Calculated properties

Q: What does r2SCAN give for Au3Cs4K3O2 in #71?
A: The energy of formation is -0.72 eV per atom.

Task: estimate the r2SCAN result for RhIr3Ge4 in Pm.
Answer: energy of formation -0.40 eV per atom